orthorhombic Ca₂CoPdO₅ (Cmc2₁) was studied in r2SCAN+U, where its mean electron effective mass equals 0.87 m_e.
rhombohedral NiTeF₂ (R3̄m) was studied in r2SCAN+U+rVV10, where its colour CIELAB (L*) equals 71, its colour CIELAB (a*) equals 19, its colour CIELAB (b*) equals -12 and its colour CIELAB (C*) equals 22.
Within r2SCAN+rVV10, tetragonal La₄ZnSe₃ (I4/mmm) is found to have a shear modulus of 35.2 GPa, a Young's modulus of 89.9 GPa, a Poisson ratio of 0.28, a density of 6.22 g/cm³, a hydrostatic bulk modulus of 67.0 GPa and a universal anisotropy index of 1.8.
parkerite-type Ni₃Bi₂S₂ was studied in r²SCAN, where its electrons per atom (filled shells, Ni 3d) equals 8.8, its band centre from the Fermi level (filled shells, Ni 3d) equals -2.28 eV, its electrons per atom (filled shells, Bi 6s) equals 1.9, its band centre from the Fermi level (filled shells, Bi 6s) equals -11.46 eV, its electrons per atom (filled shells, Bi 6p) equals 3.1 and its band centre from the Fermi level (filled shells, Bi 6p) equals -3.74 eV.